Calculated properties

According to r²SCAN, tetragonal NaSrHg2 in P4/nmm has a share of sunlight that a flat surface absorbs of 27 %, a plasmonic quality −ε1/ε2 at 800 nm of 2.82, a reflectance at 800 nm of 85 %, a transmittance of daylight through a film 10 nm thick of 61 %, a contrast of the reflectance between polarisations at 800 nm of 10 points and a ratio of the second-greatest to the greatest of the three principal plasma energies of 1.
At the r²SCAN+rVV10 level, trigonal Hf2B3Cl in P-3m1 shows a share of sunlight that a flat surface absorbs of 51 %, a plasmonic quality −ε1/ε2 at 633 nm of 0.00, a reflectance at 633 nm of 50 % and a contrast of the reflectance between polarisations at 633 nm of 3 points.
At the r²SCAN level, trigonal TiTeSe in P3m1 shows a share of sunlight that a flat surface absorbs of 57 % and a transmittance of daylight through a film 200 nm thick of 0.0 %.
According to r²SCAN, orthorhombic LuMg2Ni in Cmcm has a share of sunlight that a flat surface absorbs of 28 %, a plasmonic quality −ε1/ε2 at 633 nm of 0.79, a reflectance at 633 nm of 71 %, a transmittance of daylight through a film 10 nm thick of 24 %, a contrast of the reflectance between polarisations at 633 nm of 11 points and a mean ε2 of the transitions between bands from 800 to 2500 nm of 51.5.
According to r²SCAN, hexagonal Lu2TlC in P63/mmc has a share of sunlight that a flat surface absorbs of 49 %, a plasmonic quality −ε1/ε2 at 800 nm of 0.00, a reflectance at 800 nm of 51 %, a transmittance of daylight through a film 10 nm thick of 40 %, a contrast of the reflectance between polarisations at 800 nm of 22 points and a ratio of the second-greatest to the greatest of the three principal plasma energies of 1.
At the r²SCAN+rVV10 level, tetragonal CaBeGe in P4/nmm shows a share of sunlight that a flat surface absorbs of 59 %, a plasmonic quality −ε1/ε2 at 633 nm of 0.00, a reflectance at 633 nm of 40 %, a transmittance of daylight through a film 10 nm thick of 27 % and a contrast of the reflectance between polarisations at 633 nm of 6 points.
At the r²SCAN level, ScPtSi in Pnma shows a share of sunlight that a flat surface absorbs of 48 %, a plasmonic quality −ε1/ε2 at 633 nm of 0.00 and a reflectance at 633 nm of 48 %.
According to r²SCAN, Li2MgIn2 in P4/mbm has a share of sunlight that a flat surface absorbs of 22 %, a plasmonic quality −ε1/ε2 at 250 nm of 1.82, a reflectance at 250 nm of 68 % and a transmittance of daylight through a film 10 nm thick of 19 %.